Computed values

| crystal | system | functional | remark | In 3d core-level binding energy shift relative to the In average in the defect-free film [eV] |
|---|---|---|---|---|
| amorphous InGaZnO4 of low density (4.75 g/cm³) | In atom (neighbours O at 2.09, 2.11, 2.12, 2.12 and 2.24 Å; nearest metal Zn at 2.98 Å), defect-free, quenched sample 2 | HSE06 ΔSCF on r2SCAN geometries | not checked against measurements; a learned potential made the glass | 0.06 |